First-principles data

HSE06 run on substitutional Si on the C site near the SiO₂/4H-SiC(11-20) interface, 0.3 Å into the 4H-SiC from interface 2, at a site bonded to 1 O + 3 Si (remark: one site in one model; a metastable level; includes a wider rearrangement of the stack; its depth differs with its charge; this method missed its lab check) finished: (-1/-2) charge transition level above the VBM of 4H-SiC = 2.82 eV, EC − ε(-1/-2) of 4H-SiC = 0.32 eV, -1/-2 CTL referenced to the VBM of amorphous SiO₂ = 4.93 eV, trap depth below the conduction band of amorphous SiO₂, -1/-2 transition = 2.55 eV